First-principles data

Crystal, Symmetry, Theory, Hole effective mass in the heaviest direction [mₑ], Separation ΔE between the top valence band and the next lower band at the hole band edge [eV], Minimum CB to CB+1 separation ΔE_min around the CBM [eV], Minimum splitting between the top two valence bands near the VBM [eV], "max(m_e*, m_h*) over all directions [mₑ]"
NaSbSe2, C2/c, r2SCAN+rVV10, 0.81, 0.75, 0.00, 0.69, 4.46